Crystal, Space group, Case, Theory, Remark, Result
Na2ThAs2, "P-3m1, trigonal", "(10-11) surface, 17.2 Å slab", r²SCAN+SOC, -, E_vac − E_CBM 4.14 eV
Cu2FeSnS4, "P-42m, tetragonal", -, DFT-r2SCAN, -, largest local spin magnetic moment μ_spin 3.349 μB
BaY2S3, "P-3m1, trigonal", "(10-10) surface, 6.9 Å slab", DFT-HSE06, -, work function Φ 3.66 eV
HfZrAg, P4/nmm, "Pb substituting for Ag, 1 in 8", r²SCAN+SOC, -, density of electronic states g(E) within roughly 0.4 eV on either side of the Fermi level 0.856 states/eV per atom
akimotoite (MgSiO3), R-3, "Ru substituting for Si, 1 in 14", DFT-r2SCAN, -, unit-cell edge length a 4.766 Å; c-axis lattice parameter 13.58 Å; mean distance between the dopant and its 6 nearest neighbours 1.971 Å; volume change per atom 1.601 %
ordered Ga0.8Al0.2P0.6Sb0.4, "Cm, monoclinic", "neutral phosphorus-site vacancy (V_P) (next to 1 Al and 3 Ga), relative to the pure elements, supercell of 30 atoms", PET-OMAD-S (machine-learned potential), -, formation enthalpy 3.11 eV
FeNi4Zn3, "P4/mmm, tetragonal", "silver atom occupying a nickel lattice site (Ag_Ni) (next to 4 Fe, 4 Ni and 4 Zn), x_Ag = 6.25%", DFT-PBEsol, -, density of electronic states g(E) within roughly 0.4 eV on either side of the Fermi level 0.545 states/eV per atom; spin polarisation in the vicinity of the Fermi level -25.45 %; total magnetic moment per cell 12.84 μB; largest local spin magnetic moment μ_spin 2.628 μB
Si7C5Ge2, "Imm2, orthorhombic", "antimony atom occupying a germanium lattice site (Sb_Ge), 1 in every 4 substituted", DFT-PBEsol, -, substitution energy 1.11 eV
In6PAs2Sb3, "P3m1, trigonal", "tellurium atom occupying an arsenic lattice site (Te_As) (site 2 of 2), 1 in every 6 substituted", optB88-vdW, doubtful, substitution energy -0.07 eV
Mg4Zr2Ag3AuGa4, "Pm, monoclinic", -, DFT-r2SCAN, -, density of electronic states g(E) within roughly 0.4 eV on either side of the Fermi level 0.409 states/eV per atom; formation energy referenced to the R-3m phases of Mg2ZrAu2Ga2 and Mg2ZrAg2Ga2 1.654 meV/atom
CrAl2, "I4_1/amd, tetragonal", "(001) surface, 17.3 Å slab", HISS, doubtful: it includes the strain energy of another functional's geometry, specific surface energy 1.12 J m-2
HfCuSi2, "P4/nmm, tetragonal", "(100) surface, 9.1 Å slab", DFT-r2SCAN, -, specific surface energy 2.11 J m-2